With rev-vdW-DF2, we obtain for F substituting for one Si atom at a depth of 4.4 Å in Si-terminated tetragonal WSi2(112) (remark: this method missed its lab check on pure metals) a substitution energy (F taken from gaseous HF minus ½ H2, Si returned to solid Si) of 3.33 eV.

Calculations on the reaction Si-N + HBr → Si-Br + H-N of one molecule with one Si-N bond in hydrogenated amorphous silicon carbonitride (SiCN:H) with 39% H (modelled as Si36N22C28H54) (at one 1.77 Å bond picked for a low transition state, with the attacked Si bonded to 1 H, 1 N and 2 C, and the leaving N to 1 H and 2 Si at angles of 114° and 121° to the bond, in the product) with r²SCAN+rVV10 (remark: the glass is a bond-switching model) yield a distance from the attacked Si to the leaving N of 4.08 Å, a distance from the attacked Si to the molecule's Br of 2.31 Å, a distance from the molecule's Br to the transferred H of 2.76 Å and a distance from the leaving N to the transferred H of 1.02 Å.

With RPBE on r²SCAN+rVV10 geometries, we obtain for a BaTiO3(001) thin-film capacitor (polar tetragonal P4mm phase) with O-terminated RuO2(110) electrodes at zero bias (short circuit) (11 cation planes thick, ending in BaO, rutile RuO2 strained to fit the film, single domain) (remark: the same calculation in r2SCAN+rVV10 missed its lab check; an interface reacted; sensitive to spin; includes any change in the interface's bonding) a change in the electron barrier on polarization switching (pointing away from the electrode minus toward it) of 0.09 eV.

Calculations on the reaction O2* → 2 O* on Ni/Si-terminated NiSi(111) with rev-vdW-DF2 (remark: this method missed its lab check; it probably has a faster way to split) yield an activation barrier from the adsorbed reactant of 0.00 eV and an energy of the transition state relative to the gas-phase reactant of -3.15 eV.

With transition-state theory on ωB97M-V//r²SCAN+rVV10, we obtain for bis(ethylcyclopentadienyl)ruthenium adsorbed on a full inhibitor layer of (dimethylamino)dimethyl(octyl)silane (bound by SiMe2(nOct)(NMe2) + H* → SiC10H23* + C2H7N; 0.7 per nm²) on methylated amorphous SiO2 as a model for SiOCH, with 2.8 Si–CH3 nm⁻² and 1.4 OH nm⁻² (in-plane cell area 1.45 nm²) (remark: not checked against measurements; one patch of a glass that a learned potential made; the slab may have a lower form; with estimated vibrations) a Arrhenius activation energy of molecular desorption (250 °C) of 0.70 eV, a log10 of the rate constant of molecular desorption in s⁻¹ (150 °C) of 9.9, a log10 of the rate constant of molecular desorption in s⁻¹ (250 °C) of 11.5 and a log10 of the rate constant of molecular desorption in s⁻¹ (350 °C) of 12.6.

Calculations on CH3C(CH3)O adsorbed on the Ir(111) surface with r²SCAN+rVV10//rev-vdW-DF2 (remark: the same calculation in rev-vdW-DF2 missed its lab check on binding energies) yield a harmonic free energy of adsorption at 10 Pa (200 °C) of 0.34 eV, a harmonic free energy of adsorption at 10 Pa (300 °C) of 0.64 eV and a harmonic free energy of adsorption at 10 Pa (400 °C) of 0.93 eV.

Calculations on (cyclopentadienyl)tris(dimethylamido)hafnium adsorbed on a full inhibitor layer of methanesulfonic acid (bound by MeSO3H → CH3SO3* + ½ H2; 6.1 per nm²), less one molecule per cell, on bare W(110) (1.48 nm² cell) with optB88-vdW//r²SCAN+rVV10 (remark: not checked against measurements) yield a molecular adsorption energy (negative if bound) of -1.04 eV.

With HSE06 hybrid DFT, we obtain for interstitial Au in monoclinic HfO2 in P21/c (charge 0, spin 1/2, about C1 symmetry, nucleus: O with 3 Hf at 2.03 to 2.16 Å, 2.71 Å from the atom with the most spin) (remark: this charge is never the stable one) a principal ¹⁷O hyperfine value (smallest in size) of -7.02 MHz, a principal ¹⁷O hyperfine value (middle in size) of -7.08 MHz, a principal ¹⁷O hyperfine value (largest in size) of -32.5 MHz and a core-polarization part of the isotropic ¹⁷O hyperfine coupling of 6.88 MHz.

Calculations on the C(CH)CHCHCHCH ring adsorbed on Rh(211) with optB88-vdW//rev-vdW-DF2 (remark: the same calculation in rev-vdW-DF2 missed its lab check) yield a formation energy (against CH4(g) and H2(g)) of 5.16 eV.

Calculations on ThCr2Si2-type BaRh2As2 in I4/mmm (r2SCAN structure) with r²SCAN + Boltzmann transport with a constant mean free path (remark: this method missed its lab check; the mean Hall coefficient's sign depends on the scattering that is assumed) yield an ordinary weak-field Hall coefficient at 295 K (negative if electron-like) (field along a) of -0.670 ×10⁻¹⁰ m³/C, an ordinary weak-field Hall coefficient at 295 K (negative if electron-like) (field along c) of -0.847 ×10⁻¹⁰ m³/C and an ordinary weak-field Hall coefficient at 295 K (negative if electron-like) (averaged over directions) of -0.729 ×10⁻¹⁰ m³/C.

Calculations on the fcc Ir(111) / Mo-terminated A15 Mo3Si(001) junction (listed bottom to top, common cell with 15:4 surface unit cells, peak strain 1.1%, successive crystals' close-packed directions rotated 14°) with PBEsol + Landauer transport (remark: the same calculation in r2SCAN missed its lab check on sharp joins of pure metals; an idealized interface; may not be converged) yield a specific resistance of 1.42 fΩ m², a mean electron reflection probability (incident from the lower Ir) of 77.5 %, a mean electron reflection probability (incident from the upper Mo3Si) of 45.5 % and a Landauer conductance per area of 0.4333 ×10¹⁵ S/m².

With RPBE on r²SCAN geometries, we obtain for Si-site Mg (Mg(Si)) in CoSi2 (cobalt silicide) in Fm-3m, #225 (Δμi ≤ 0 and vacancy E_f ≥ 0 as the only bounds on the rich limits, no limits from other compounds) (remark: not checked against measurements) a solution energy (Co-rich, Mg from bulk Mg) of 0.74 eV and a solution energy (Si-rich, Mg from bulk Mg) of 1.36 eV.

With GGA-PBEsol, we obtain for In-substituted GaN in the layered hexagonal phase, kept flat, with In at 33.3% cation-site occupancy (on a wurtzite-phase (0001) template at +3% epitaxial strain, single quasirandom Ga32In16N48 supercell) (remark: not checked against measurements) a lattice constant a of 3.398 Å and a lattice constant c of 4.958 Å.

With HSE06 on r²SCAN+rVV10 geometries, we obtain for TiO2 in its rutile form ((001) film at 25% of the full misfit strain on RuO2, space group P42/mnm) (remark: not checked against measurements) a theoretical band gap of 3.41 eV.

With PBEsol on HSE06 geometries, we obtain for the mean line of the regular Sn atoms inside the rutile SnO2 in a stack of amorphous SiO2 on rutile SnO2(101) (remark: one small model of the interface) a standard deviation over atoms of the initial-state Sn 3d shift of 0.10 eV.

With LAK on r²SCAN geometries, we obtain for a Zn atom (bonded to 4 O; 2.85 Å from the defect) at interstitial H (charge -1; as a hydroxyl; nearest metals Zn at 2.3 Å, Zn at 2.4 Å, Zn at 2.8 Å, Zn at 2.8 Å and In at 2.8 Å) in amorphous InGaZnO_x (In/Ga/Zn molar ratio 5/1/6) (remark: such values missed their lab check; a learned potential made the glass; it may ionize in a larger cell; metals trap two of the electrons, and in HSE06 such forms are almost never as stable as charge +1; includes a lasting rearrangement of the glass) a quadrupole coupling C_Q of ⁶⁷Zn of -20.3 MHz.

With PBEsol + defect scattering theory, we obtain for off-center F_Al in Al-Zr compound Al3Zr in I4/mmm, #139 (Al(4d) site in the D0_23 phase) (remark: not checked against measurements) a residual resistivity in the dilute limit (averaged over directions) of 44.0 μΩ cm per at.%.

With PBEsol on r²SCAN geometries, we obtain for Ru on W's site in amorphous Ru46W28N26 (mean over sites) (remark: not checked against measurements; a learned potential made the glass; only 2 sites gave a value; sites were chosen for an easy hop of the host's atom) a binding energy to a neighbouring W vacancy (positive if they attract) of 0.10 eV.

With HSE06 (partly with r²SCAN force constants) + T-matrix and Boltzmann transport, we obtain for N-site Cl (Cl(N)) in cubic BN (net charge +1, 1 unpaired e⁻, 1E20 defects/cc, free-carrier scattering omitted) (remark: the same calculation in r2SCAN missed its lab check on dopants that give free carriers; the defect's scattering is probably a little low; leaves out scattering by the defect's spin or reorientation) a lattice thermal conductivity at 300 K (free paths limited by boundaries to 20 nm) of 55.4 W/(m K), a lattice thermal conductivity at 300 K (free paths limited by boundaries to 100 nm) of 132 W/(m K) and a lattice thermal conductivity at 300 K (free paths limited by boundaries to 1000 nm) of 251 W/(m K).

With transition-state theory with Eckart tunneling on ωB97M-V//ωB97X-D3(BJ), we obtain for the gas-phase reaction HfI4 + SiH3NHSiH3 → Hf(N(SiH3)2)I3 + HI (second reactant: a molecular model of an imide bridge; surface modeled: silicon nitride) (remark: not checked against measurements; another of the model's groups binds in the highest saddle, which may lie too low) a log10 of the reaction probability per collision (100 °C, high-pressure limit) of -14.6, a log10 of the reaction probability per collision (200 °C, high-pressure limit) of -12.8, a log10 of the reaction probability per collision (300 °C, high-pressure limit) of -11.5 and a log10 of the reaction probability per collision (400 °C, high-pressure limit) of -10.6.

Calculations on the etch step *ZrF + HF(g) → *ZrF-F + H (on 1 O) (HF splitting its H-F bond; once the site has reacted with 1 HF) on adsorbate-free m-ZrO2(-111) (1.33 nm² slab cell) with HSE06-D3(BJ)//r²SCAN+rVV10 (remark: not checked against measurements) yield an adsorption energy before reaction (negative if bound) of -1.11 eV and a reaction energy (from the separated reactants to the product) of -1.38 eV.

With LAK on r²SCAN geometries, we obtain for an In atom (bonded to 6 O; 3.42 Å from the defect) at an O vacancy holding two H (charge 0; as two H on metals; the missing O was bonded to 4 In; nearest metals In at 2.1 Å, In at 2.2 Å, In at 2.3 Å, In at 2.3 Å and In at 3.4 Å) in amorphous InGaZnO_x (In/Ga/Zn molar ratio 10/1/1) (remark: such values missed their lab check, which had only other elements; a learned potential made the glass) a quadrupole coupling C_Q of ¹¹⁵In of 120 MHz.

Calculations on hexagonal SiC (4H, P6₃mc) with 3.0×10²¹ Bi atoms/cm³ occupying 6.25% of the C positions (periodic supercell, dopant charge state q = 0, h site next to 4 Si, undoped r2SCAN cell parameters, site point group 3m, SOC not included) with TASK on r²SCAN geometries (remark: not checked against measurements; another form is close in energy, and other methods may prefer it; the valence band edge is ill-defined) yield a theoretical mean energy of the third-lowest majority-spin impurity band in the gap (above the valence band edge) of 1.82 eV, a theoretical bottom of the third-lowest majority-spin impurity band in the gap (above the valence band edge) of 1.57 eV, a theoretical top of the third-lowest majority-spin impurity band in the gap (above the valence band edge) of 2.34 eV, a filling of the third-lowest majority-spin impurity band in the gap of 78 %, a share on Bi of the third-lowest majority-spin impurity band in the gap of 33 % and a share on Bi's neighbors of the third-lowest majority-spin impurity band in the gap of 22 %.

Calculations on the gas-phase dissociation SnMeI3 → SnMeI2 + I with B2GP-PLYP-D3(BJ)//ωB97X-D3(BJ) (remark: not checked against measurements) yield a bond dissociation energy at 0 K of 2.58 eV.